Calculated properties

| crystal | symmetry | system | method | remark | result |
|---|---|---|---|---|---|
| titanium molybdenum nitride TiMoN | I4₁md | - | MACE-MPA-0 (machine-learned potential) | without LO-TO splitting | top zone-centre optical mode 527 1/cm |
| ordered W₀.₅Mo₀.₅Al | P4mm | neutral W monovacancy, 32-atom supercell | DFT (LDA) | - | DOS near EF (about ±0.4 eV) 0.525 states/eV per atom |
| SrLaAgS₂Te | Cmcm | substitutional Bi impurity at the Te site, doped with 16.7% bismuth | DFT-r2SCAN | - | a 4.190 Å; length of lattice vector b 14.60 Å; lattice parameter c 11.64 Å; average distance from the dopant site to its 2 nearest neighbors 2.771 Å; relative variation of the volume per atom 0.769 % |
| Hf₂Pt₂S₃Se₅ | - | substitutional Br impurity at the S site (site 1 of 3) in a sheet, sublattice concentration 1/9 | DFT-HSE06 | - | computed largest gap near EF 0.978 eV; computed HOMO-LUMO energy gap ΔEHL 0.000 eV |